K3BaI4 (P6_3/mmc) by r2SCAN+rVV10 → effective density of states for holes at room temperature 3.1e+19 cm^-3, ΔE to next VB (same spin) 0.00 eV
Mg2CuGa (Cmcm) by r2SCAN → reflectivity at 450 nm 72 %, reflectivity at 550 nm 68 %, reflectivity at 633 nm 66 %, reflectivity at 650 nm 67 %
C11H23Cl2NSi2Ti (P-1) by r2SCAN+rVV10 shifted to the HSE06 gap → RI (long-wavelength limit) 1.74, ε∞ 3.02, n at 589 nm 1.78, birefringence in the long-wavelength limit 0.046, birefringence at 589 nm 0.058, V-number 22
Sr2IrPdIn4 (Amm2) by r2SCAN → ρ × λ (worst axis) 27.3 ×10⁻¹⁶ Ω m²
CaMn2F10 (C2) by r2SCAN+U → ΔEf -2.9 eV atom⁻¹
V2FePd5 (Pbam) by r2SCAN → Bader partial charge averaged over V sites 1.17 e, Bader partial charge averaged over Fe sites 0.43 e, Bader partial charge averaged over Pd sites -0.55 e
Ca2Pd3Sb2 (C2/m) by r2SCAN → spectral extent of optical hyperbolicity 0.00 eV, mean imaginary dielectric constant ε₂ due to interband transitions at wavelengths of 800 to 2500 nm 24
Ca(HF2)F (Cmce) by r2SCAN → conduction-band effective mass 0.59 m_e